When one CO2 molecule in amorphous silicon oxycarbide with 9% C and no H (modelled as Si42C10O64) (at one cell's bottleneck, centred 2.83 Å from the nearest atom of the undisturbed glass, closest contact C to O 2.84 Å, at the transition state) is calculated with r²SCAN+rVV10 (remark: the glass is a bond-switching model; for the intact gas, which may also react with the glass; one of the path's saddles is unconfirmed, so the barrier may be too low), the harmonic vibrational frequency of the guest's 7th highest mode with the glass atoms frozen is 80 cm⁻¹ and the harmonic vibrational frequency of the guest's 8th highest mode with the glass atoms frozen is 60 cm⁻¹.
We ran rev-vdW-DF2 on the bond-breaking step that turns adsorbed CH3NHCH2CH2 into adsorbed CH3NHCH2CH plus hydrogen adatom on Ni/Si-terminated NiSi(111) (remark: this method missed its lab check) and found that its barrier height from the adsorbed reactant to the transition state is 1.58 eV.
We ran HSE06 on substitutional lanthanum in c-silicon (with the pure elements as reservoirs) (remark: a hybrid suits this metal reservoir poorly; not checked against measurements) and found that its formation energy at the VBM for charge state -1 is 3.36 eV.
We ran ωB97M-V/SMD//B3LYP-D4 on the first intermediate in the aqueous cleavage of the Si-N bond of Si(NH2)3-N(CH3)2 (a cluster model of SiCN) by F⁻ (3 further explicit waters, etchant at 1 mol/L, associative path; at this point: adduct) and found that its Wiberg bond index of the Si–N bond to the leaving group is 0.55, its intrinsic atomic orbital partial charge on the central silicon atom is 1.72 e, its partial charge on the leaving nitrogen from intrinsic atomic orbital analysis is -0.66 e and its bond order (Wiberg) of the new Si–F linkage is 0.41.